Simulation summary

At the hybrid DFT (HSE06) level, a (010)-oriented surface of TiNbMoCo (space group Imm2) (6.4 Å film) shows a calculated band gap of 0.00 eV.